Rb3K2LiSb2 [R-3m, #166]
functional: GGA-PBEsol
remark: doubtful
orientationally averaged effective hole mass (harmonic average): 1.348 m0

Cd4ZnHgTe6 [P1, #1]
functional: GGA-PBEsol
theoretical min. direct gap: 0.437 eV